Crystal, Space group, System, Theory, Remark, Relaxation volume in charge state 0 [Å^3], "Biaxial strain coefficient of the formation energy, (001) plane, tensile strain positive, charge state q = 0 [meV/%]", "Strain derivative of the defect formation energy under uniaxial tension along [100], charge state 0 [meV/%]"
alpha-Al2O3, R-3c, "pair made of silicon replacing aluminum and zinc replacing aluminum, in its lowest form at each charge", DFT-r2SCAN, not checked against measurements, 1.9, -51, -18